formula  case  functional  remark  energy change on moving the solute from a substitutional site in bulk Cu to the most stable segregation site [eV]
Ga solute atom at the [001] symmetric tilt Σ5 (310) grain boundary in face-centred cubic Cu  one solute atom per 0.81 nm²  r²SCAN  this method missed its lab check  -0.19